Computed values

carbon interstitial near the interface of nitrided SiO$_2$ on polar 4H-SiC surfaces (2.2 Å into the amorphous SiO2 from interface 2, the C face, (000-1), of 4H-SiC against nitrided SiO2, bonded to 1 O + 1 Si at charge +2, bonded to 1 O + 2 Si at charge -2, Fermi level at the VBM of 4H-SiC, against graphite) was studied in HISS (remark: one site in one model; includes a wider rearrangement of the stack; not checked against measurements), where its E$_f$ (q = +1) equals 3.72 eV and its E$_f$ (q = 0) equals 4.36 eV. Within rev-vdW-DF2, adsorbed NH$_2$ on Ir(111) with preadsorbed CN at 6.8 per nm² (supercell area of 1.03 nm²) (remark: this method missed its lab check on clean surfaces; the search may have missed a lower arrangement of the layer) is found to have an E$_{form}$ using NH$_3$ gas and H$_2$ gas as references of -0.50 eV and a ΔE$_{ads}$ relative to the clean surface (positive = weaker adsorption) of 0.00 eV. Within r2SCAN, chlorine interstitial defect in a-Ga-Zn-O, Ga/Zn = 1/1 (where at net charge -1 it sits as a chloride ion forming 2.27 Å, 2.59 Å and 2.73 Å Cl–Zn bonds, electron chemical potential at the CBM, referred to (1/2)Cl$_2$) (remark: a learned potential made the glass; not checked against measurements; one site in one model; includes a lasting rearrangement of the glass) is found to have an E$_f$ (q = -1) of -2.12 eV. CH3CH2O adsorbed on Rh(111) precovered with 3.0 CH2CHCH2 per nm² (1.01 nm² cell) was studied in optB88-vdW//rev-vdW-DF2 (remark: the same calculation in rev-vdW-DF2 missed its lab check on clean surfaces), where its ΔE$_{form}$ with CH$_4$, H$_2$O and H$_2$ gases as the energy reference equals 1.26 eV and its ΔE$_{ads}$ relative to the clean surface (positive = weaker adsorption) equals 0.16 eV. interstitial H in the near-interface region of the Al$_2$O$_3$/In-terminated InAs(001) system (2.1 Å into the InAs from interface 2, the lower cation-terminated (001) face of InAs against Al2O3, bonded to 1 As at charge +1, bonded to 1 In at charge -1, Fermi level at the VBM of InAs, against H2 molecules) was studied in r2SCAN (remark: one site in one model; includes a wider rearrangement of the stack; not converged with the cell's size; not checked against measurements), where its E$_f$ (q = +1) equals 0.24 eV and its E$_f$ (q = -1) equals 1.52 eV. interstitial O near the interface of orthorhombic Hf0.5Zr0.5O2(100) on amorphous SiO2 (4.4 Å into the amorphous SiO2 from interface 1, bonded to 2 Si at charge 0, bonded to 2 Si at charge -2, Fermi level at the VBM of orthorhombic Hf0.5Zr0.5O2, against O2 molecules) was studied in HSE06 (remark: one site in one model; the defect moves or rebonds away from this site; not checked against measurements), where its E$_f$ (q = 0) equals 1.09 eV and its E$_f$ (q = -1) equals 4.12 eV. Within HSE06, substitutional N on an O site near the amorphous Al$_2$O$_3$/amorphous InGaZn$_4$O$_7$ interface (0.3 Å into the amorphous Al2O3 from interface 1, at a site bonded to 1 Al + 1 Ga + 2 Zn, Fermi level at the VBM of amorphous InGaZn4O7, against N2 molecules and O2 molecules) (remark: one site in one model; includes a wider rearrangement of the stack; not converged with the cell's size; an unsure charge correction; not checked against measurements) is found to have an E$_f$ (q = +5) of -0.75 eV. Within r2SCAN, an interstitial O2 molecule in amorphous In-Zn oxide (In:Zn = 1:1) (at a site beside a void where it rests at charge 0 as a triplet O2 molecule, with O bonded to Zn at 2.30 Å, In at 2.46 Å, and O bonded to Zn at 2.47 Å, Fermi level at the conduction band minimum, against O2 gas) (remark: a learned potential made the glass; not checked against measurements, and a related check on crystals missed; without dispersion; one site in one model; includes a lasting rearrangement of the glass) is found to have an E$_f$ (q = -2) of 0.48 eV. fluorine interstitial defect in a-In-Zn-O, In/Zn = 2/1 (site where it relaxes to a fluoride ion in charge state -1, d(F–Zn) = 1.95, 2.47 Å, d(F–In) = 2.30 Å, E$_F$ = E$_{CBM}$, μ_F = ½E(F$_2$)) was studied in r2SCAN (remark: a learned potential made the glass; not checked against measurements; one site in one model; includes a lasting rearrangement of the glass), where its E$_f$ (q = -1) equals -3.02 eV. Within RPBE//rev-vdW-DF2, COOH/Ru(10$\bar{1}$5) with 1.8 acac nm⁻² preadsorbed (1.69 nm² cell, acac: acetylacetonate) (remark: the same calculation in rev-vdW-DF2 missed its lab check on clean surfaces) is found to have a ΔE$_{form}$ with H$_2$O, CH$_4$ and H$_2$ gases as the energy reference of 1.47 eV. Within HSE06, interstitial H near the interface of SiO2 on relaxed Si0.75Ge0.25(001) (8.6 Å into the Si0.75Ge0.25 from interface 1, bonded to 2 Si at charge +1, bonded to 1 Si at charge -1, Fermi level at the VBM of Si0.75Ge0.25, against H2 molecules) (remark: one site in one model; its depth differs with its charge; not checked against measurements) is found to have an E$_f$ (q = -1) of 2.03 eV. Within HISS, H interstitial near the SiO$_2$–Si(001) interface (depth 0.4 Å in amorphous SiO$_2$ measured from interface 1, 1 O bonds in the +1 charge state, 1 Si bonds in the -1 charge state, E$_F$ at VBM(Si), chemical potential from isolated H$_2$) (remark: one site in one model; its rebonding leaves an atom further out short of a bond; not checked against measurements) is found to have an E$_f$ (q = 0) of 1.52 eV. an O vacancy near the interface of Al$_2$O$_3$ on SiO$_2$ on Si(001) (2.6 Å into the amorphous SiO2 from interface 4, the lower (001) face of Si against SiO2, at a site bonded to 2 Si, Fermi level at the VBM of Si, against O2 molecules) was studied in HISS (remark: one site in one model; the defect moves or rebonds away from this site; not checked against measurements), where its E$_f$ (q = +2) equals 5.76 eV and its E$_f$ (q = +1) equals 6.28 eV. Within rev-vdW-DF2, Rh(CH$_2$CHCH$_2$)(CH$_2$CHCH) on the Al-precovered (11.9 atoms nm⁻²), Al/Rh-terminated RhAl(110) surface (supercell area of 1.01 nm²) (remark: this method missed its lab check on clean surfaces) is found to have a formation energy referenced to solid Rh and gas-phase CH$_4$ and H$_2$ of 4.76 eV and a ΔE$_{ads}$ relative to the clean surface (positive = weaker adsorption) of -0.28 eV. Within r²SCAN+rVV10//rev-vdW-DF2, tmm adsorbed on Hf/N-terminated HfN(100) (tmm: trimethylenemethane) (remark: the same calculation in rev-vdW-DF2 missed its lab check) is found to have an E$_{form}$ using CH$_4$ gas and H$_2$ gas as references of 2.32 eV. AlH(CH3) adsorbed on Al-terminated RuAl(100) precovered with 1.9 dmbd per nm² (1.61 nm² cell, dmbd: 2,3-dimethylbutadiene) was studied in r²SCAN+rVV10//rev-vdW-DF2 (remark: the same calculation in rev-vdW-DF2 missed its lab check on clean surfaces; the program warned about an electronic state), where its E$_f$ relative to Al(s) and CH$_4$(g) equals -0.23 eV.